Calculated properties

ruthenium monophosphide (space group P-1, triclinic) by HSE06 hybrid DFT → theoretical VBM–CBM gap 0.00 eV
HgAsP (space group Pna21, orthorhombic) by r2SCANh → high-frequency relative permittivity 11.67, lowest optical phonon frequency at Γ 36 cm-1, highest Γ-point phonon frequency including LO–TO splitting 382 cm-1
skutterudite Ge3Ir2Se3 by strained cells' levels (r2SCAN, without spin-orbit coupling) → conduction-band deformation potential 5.2 eV
Rh2ZrY4N (space group C2/c, monoclinic), (1 0 0) slab by DFT (PBEsol) → E_surf 1.36 J/m2
InBiO2 (space group R-3m, rhombohedral) by r2SCAN+rVV10 → bulk modulus 129 GPa
Y2ScN3 (space group P-3m1) by HSE06 hybrid DFT → lattice thermal conductivity along the a axis at 300 K from the Boltzmann transport equation with HSE06 12.74 W m-1 K-1, phononic thermal conductivity κph parallel to the crystallographic b axis at 300 K from the BTE at the HSE06 level 12.74 W m-1 K-1, lattice thermal conductivity along the c axis at 300 K (BTE, HSE06) 11.97 W m-1 K-1, κ-weighted median phonon MFP (HSE06, BTE, 300 K) 22.2 nm, mean phonon thermal conductivity κph at 300 K for isotopically pure material (Boltzmann transport, HSE06) 12.49 W m-1 K-1, 4ph share of the total scattering rate of heat-carrying phonons at 300 K (HSE06 phonon BTE) 8.6 %
GaZnAsS (space group R3m, rhombohedral) by r2SCAN+rVV10 → V/N 21.0 Å³ per atom
ZrIBr (space group R3m, rhombohedral) by r2SCAN meta-GGA → V/N 29.3 Å³ per atom